We ran r2SCAN+rVV10 on the reaction Zr-O + CH3OH → Zr-OCH3 + H-O of one molecule with one Zr-O bond in amorphous ZrO2 (at one 2.38 Å bond picked as typical, with the attacked Zr bonded to 6 O, and the leaving O to 4 Zr at angles of 86°, 92° and 92° to the bond, in the product) (remark: a learned potential made the glass; other bonds change too; the molecule splits at another bond first) and found that its distance from the attacked Zr to the leaving O is 3.18 Å, its distance from the attacked Zr to the molecule's O is 2.11 Å, its distance from the molecule's O to the transferred H is 3.49 Å and its distance from the leaving O to the transferred H is 0.97 Å.